First-principles data

Formula, Symmetry, System, Functional, Mean density of states in a window of roughly ±0.4 eV centred on EF [states/eV per atom]
Hf15Te10Br2, Cm, well-separated dopants, r²SCAN+rVV10, 0.486
ZrAuGe2, P4/nmm, "Al-on-Ge substitution (next to 4 Ge and 4 Zr), 1 in every 16 substituted", r²SCAN+D3(BJ), 0.416